{"compound": "isolated Ni atom adsorbed at the B-type ledge of Co(0001) (triangular microfacet geometry)", "method": "transition-state theory on RPBE", "remark": "the same calculation in r2SCAN+rVV10 missed its lab check on barriers", "ledge-diffusion hop rate per path along the step bottom at 25 °C [s⁻¹]": 9.3e+06, "ledge-diffusion hop rate per path along the step bottom at 100 °C [s⁻¹]": 1.1e+08, "ledge-diffusion hop rate per path along the step bottom at 250 °C [s⁻¹]": 1.8e+09, "ledge-diffusion hop rate per path along the step bottom at 400 °C [s⁻¹]": 8.5e+09}
{"compound": "isolated Nb adatom at the A step of stepped Pt(111) (square microfacet)", "method": "transition-state theory on RPBE with PBEsol's prefactor", "remark": "the same calculation in r2SCAN+rVV10 missed its lab check on barriers; the adatom is metastable, as it's lower once it enters or rearranges the surface", "ledge-diffusion hop rate per path along the step bottom at 25 °C [s⁻¹]": 0.0017, "ledge-diffusion hop rate per path along the step bottom at 100 °C [s⁻¹]": 2.2, "ledge-diffusion hop rate per path along the step bottom at 250 °C [s⁻¹]": 7400, "ledge-diffusion hop rate per path along the step bottom at 400 °C [s⁻¹]": 680000}
{"compound": "isolated Au atom adsorbed at the B-type ledge of Os(0001) (triangular microfacet geometry)", "method": "transition-state theory on RPBE with r2SCAN+rVV10's prefactor", "remark": "the same calculation in r2SCAN+rVV10 missed its lab check on barriers", "ledge-diffusion hop rate per path along the step bottom at 25 °C [s⁻¹]": 2.2e+06, "ledge-diffusion hop rate per path along the step bottom at 100 °C [s⁻¹]": 3.1e+07, "ledge-diffusion hop rate per path along the step bottom at 250 °C [s⁻¹]": 6.2e+08, "ledge-diffusion hop rate per path along the step bottom at 400 °C [s⁻¹]": 3.3e+09}
{"compound": "lone aluminum adatom at a B step on Al(111) whose edge has tantalum in every second site", "method": "transition-state theory on PBEsol with r2SCAN+rVV10's prefactor", "remark": "the same calculation in r2SCAN+rVV10 missed its lab check on barriers; the added element's arrangement is assumed; the prefactor is assumed, and may be tenfold off", "ledge-diffusion hop rate per path along the step bottom at 25 °C [s⁻¹]": 15000, "ledge-diffusion hop rate per path along the step bottom at 100 °C [s⁻¹]": 680000, "ledge-diffusion hop rate per path along the step bottom at 250 °C [s⁻¹]": 5.3e+07, "ledge-diffusion hop rate per path along the step bottom at 400 °C [s⁻¹]": 5.9e+08}
{"compound": "isolated Al atom adsorbed at the B-type ledge of Pd(111) (triangular microfacet geometry)", "method": "transition-state theory on RPBE with PBEsol's prefactor", "remark": "the same calculation in r2SCAN+rVV10 missed its lab check on barriers; the adatom is metastable, as it's lower once it enters or rearranges the surface; the slab's magnetism may be an artefact", "ledge-diffusion hop rate per path along the step bottom at 25 °C [s⁻¹]": 8.6e+07, "ledge-diffusion hop rate per path along the step bottom at 100 °C [s⁻¹]": 7.3e+08, "ledge-diffusion hop rate per path along the step bottom at 250 °C [s⁻¹]": 8.3e+09, "ledge-diffusion hop rate per path along the step bottom at 400 °C [s⁻¹]": 3.2e+10}
{"compound": "isolated Nb atom adsorbed at the B-type ledge of Rh(111) (triangular microfacet geometry)", "method": "transition-state theory on RPBE with PBEsol's prefactor", "remark": "the same calculation in r2SCAN+rVV10 missed its lab check on barriers; the adatom is metastable, as it's lower once it enters or rearranges the surface", "ledge-diffusion hop rate per path along the step bottom at 25 °C [s⁻¹]": 1.6e+06, "ledge-diffusion hop rate per path along the step bottom at 100 °C [s⁻¹]": 2.5e+07, "ledge-diffusion hop rate per path along the step bottom at 250 °C [s⁻¹]": 5.8e+08, "ledge-diffusion hop rate per path along the step bottom at 400 °C [s⁻¹]": 3.3e+09}
{"compound": "isolated Ir atom adsorbed at the B-type ledge of Ag(111) (triangular microfacet geometry)", "method": "transition-state theory on RPBE with r2SCAN+rVV10's prefactor", "remark": "the same calculation in r2SCAN+rVV10 missed its lab check on barriers; the adatom is metastable, as it's lower once it enters or rearranges the surface; functionals disagree on its spin", "ledge-diffusion hop rate per path along the step bottom at 25 °C [s⁻¹]": 19000, "ledge-diffusion hop rate per path along the step bottom at 100 °C [s⁻¹]": 780000, "ledge-diffusion hop rate per path along the step bottom at 250 °C [s⁻¹]": 5.3e+07, "ledge-diffusion hop rate per path along the step bottom at 400 °C [s⁻¹]": 5.4e+08}
{"compound": "isolated Ag adatom at the A step of stepped Hf(0001) (square microfacet)", "method": "transition-state theory on RPBE with PBEsol's prefactor", "remark": "the same calculation in r2SCAN+rVV10 missed its lab check on barriers; the program warned about an electronic state; the slab's magnetism may be an artefact", "ledge-diffusion hop rate per path along the step bottom at 25 °C [s⁻¹]": 1.6e+08, "ledge-diffusion hop rate per path along the step bottom at 100 °C [s⁻¹]": 1e+09, "ledge-diffusion hop rate per path along the step bottom at 250 °C [s⁻¹]": 9.2e+09, "ledge-diffusion hop rate per path along the step bottom at 400 °C [s⁻¹]": 3.1e+10}
{"compound": "isolated Pd atom adsorbed at the B-type ledge of Au(111) (triangular microfacet geometry)", "method": "transition-state theory on RPBE with r2SCAN+rVV10's prefactor", "remark": "the same calculation in r2SCAN+rVV10 missed its lab check on barriers", "ledge-diffusion hop rate per path along the step bottom at 25 °C [s⁻¹]": 3.9e+06, "ledge-diffusion hop rate per path along the step bottom at 100 °C [s⁻¹]": 5.5e+07, "ledge-diffusion hop rate per path along the step bottom at 250 °C [s⁻¹]": 1.1e+09, "ledge-diffusion hop rate per path along the step bottom at 400 °C [s⁻¹]": 6e+09}
{"compound": "isolated Cr adatom at the A step of stepped Ni(111) (square microfacet)", "method": "transition-state theory on RPBE", "remark": "the same calculation in r2SCAN+rVV10 missed its lab check on barriers", "ledge-diffusion hop rate per path along the step bottom at 25 °C [s⁻¹]": 3.3e+08, "ledge-diffusion hop rate per path along the step bottom at 100 °C [s⁻¹]": 2.1e+09, "ledge-diffusion hop rate per path along the step bottom at 250 °C [s⁻¹]": 1.7e+10, "ledge-diffusion hop rate per path along the step bottom at 400 °C [s⁻¹]": 5.5e+10}
{"compound": "isolated Pd atom adsorbed at the B-type ledge of Ti(0001) (triangular microfacet geometry)", "method": "transition-state theory on RPBE with PBEsol's prefactor", "remark": "the same calculation in r2SCAN+rVV10 missed its lab check on barriers", "ledge-diffusion hop rate per path along the step bottom at 25 °C [s⁻¹]": 1.5e+10, "ledge-diffusion hop rate per path along the step bottom at 100 °C [s⁻¹]": 3.7e+10}
{"compound": "isolated Pd adatom at the A step of stepped Zn(0001) (square microfacet)", "method": "transition-state theory on RPBE", "remark": "the same calculation in r2SCAN+rVV10 missed its lab check on barriers; the adatom is metastable, as it's lower once it enters or rearranges the surface; the prefactor is assumed, and may be tenfold off; only a scale, as the barrier is under 3 kT", "ledge-diffusion hop rate per path along the step bottom at 400 °C [s⁻¹]": 7.1e+11}